Simulation summary

| Crystal | Symmetry | System | Method | Remark | Result |
|---|---|---|---|---|---|
| PbTaS2 | P63/mmc | r2SCAN structure | PBEsol + Boltzmann transport with a constant relaxation time | the same calculation in r2SCAN missed its lab check on Hall coefficients for a constant mean free path; may not be converged; so anisotropic that a polycrystal's value can lie far from the mean | ordinary weak-field Hall coefficient at 295 K (negative if electron-like) (field along a) 2.52 ×10⁻¹⁰ m³/C; ordinary weak-field Hall coefficient at 295 K (negative if electron-like) (field along c) 0.358 ×10⁻¹⁰ m³/C; ordinary weak-field Hall coefficient at 295 K (negative if electron-like) (averaged over directions) 1.80 ×10⁻¹⁰ m³/C |
| Cu | No. 225 | substitutional S (S_Cu), supercell size: 108 sites | DFT (r2SCAN) | so small an offset may be numerical | displacement of S off the lattice site 0.05 Å |
| vacancy–substitutional complex V_Te–Mn_Mo in a freestanding 2H-MoTe2 sheet | - | - | dielectric-dependent range-separated hybrid r2SCAN | such values missed their lab check | transition level above valence band (+1/0) 0.44 eV; transition level below conduction band (+1/0) 1.46 eV; transition level relative to the vacuum level (+1/0) -4.96 eV; transition level above valence band (0/-1) 0.98 eV; transition level below conduction band (0/-1) 0.93 eV; transition level relative to the vacuum level (0/-1) -4.42 eV |
| yttrium and tantalum co-doped tetragonal-phase Hf0.5Zr0.5O2 (P42/nmc), at 12.5% and 12.5% of cation sites, respectively | - | no applied stress, one SQS realization with cell contents Hf12Zr12Y4Ta4O64 | DFT (LDA) | the same calculation in r2SCAN+rVV10 missed its lab check | energy relative to the polar Pca21 phase -2.1 meV per formula unit |